With DFT (r2SCAN), we obtain for interstitial C at the coincidence interface of tetragonal MoSi2(110) with Ti-terminated TiN(111) (most stable site, one solute atom per 0.71 nm², matched at 4:9 surface cells, rotated by 0.1°, TiN strained by 0.9% and 0.6%) (remark: an idealized interface, with no sites tried inside the TiN) a shortest C-Si distance from the solute of 1.83 Å, a shortest C-Ti distance from the solute of 2.10 Å, a shortest C-Mo distance from the solute of 2.46 Å, a QTAIM charge of the C solute of -2.49 e and a Voronoi cell volume of the C solute of 9.4 Å³.
Calculations on C interstitial at the (101) twin boundary in MnP-type NiSi (most stable site, one solute atom per 1.01 nm²) with DFT (r2SCAN) yield a shortest C-Si distance from the solute of 1.94 Å, a shortest C-Ni distance from the solute of 1.96 Å, a QTAIM charge of the C solute of -1.31 e and a Voronoi cell volume of the C solute of 8.9 Å³.
Calculations on interstitial C at the Σ3 (111)[1-10] symmetric tilt grain boundary in fluorite NiSi2 (most stable site, one solute atom per 0.88 nm²) with DFT (r2SCAN) yield a shortest C-Si distance from the solute of 1.93 Å, a shortest C-Ni distance from the solute of 1.98 Å, a QTAIM charge of the C solute of -1.76 e, a Hirshfeld magnetic moment on the C solute atom of 0.34 Bohr magnetons and a Voronoi cell volume of the C solute of 13.7 Å³.